Calculated properties

monoclinic FeTeSe [P2/m, no. 10] by DFT (PBEsol) -> heat of formation -0.31 eV per atom